First-principles data

Formula  Case  Functional  Remark  Result
an O vacancy with 2 N in place of 2 O beside it near the interface of amorphous Al2O3 on amorphous SiO2  1.2 Å into the amorphous Al2O3 from interface 1  TASK  one site in one model; the glass itself may hold the carrier; includes a wider rearrangement of the stack; the same calculation in HSE06 missed its lab check  defect level (+1/0) above E$_{V}$ of a-Al$_{2}$O$_{3}$ 0.03 eV
first TS, Si-Si cleavage of SiH(OH)$_{2}$-SiH$_{3}$ (Si cluster) by NH$_{2}$O⁻, aq.  3 further explicit waters, etchant at 1 mol/L, associative path; at this point: Si-O forms  B3LYP-D4/C-PCM  -  Si–Si_LG distance (LG: leaving group) 2.338 angstrom; modulus of the imaginary frequency ω$_{i}$ 47 cm-1; Si···O distance for the bond being formed 2.482 angstrom; angle of the bond being formed to the leaving-group bond 73 degrees
zincblende ZnTe  migration of the O interstitial, path: the lowest for long-range travel, charge -2  DFT (r2SCAN)  not checked against measurements  migration barrier at a hydrostatic volumetric strain of -1.5% 1.794 eV; migration barrier at a hydrostatic volumetric strain of +1.5% 1.917 eV; minimum hopping barrier among orientations at ε$_{biaxial}$ = -2% in the (001) plane 1.699 eV; minimum hopping barrier among orientations at ε$_{biaxial}$ = +2% in the (001) plane 1.882 eV; E$_{m}$ under [110] uniaxial stress at -1% strain (most favourable orientation) 1.786 eV; E$_{m}$ under [110] uniaxial stress at +1% strain (most favourable orientation) 1.807 eV
amorphous In-Ga-O with In:Ga = 1:1  In atom (bonded to 6 O; 2.66 Å from the defect) at an O vacancy (charge +2; the missing O was bonded to 1 In and 3 Ga; nearest metals Ga at 2.2 Å, Ga at 2.3 Å, Ga at 2.3 Å, In at 2.7 Å and Ga at 3.0 Å)  HSE06 on r2SCAN geometries  such values missed their lab check, which had only other elements; a learned potential made the glass  quadrupole coupling constant C_Q of ¹¹⁵In 285 MHz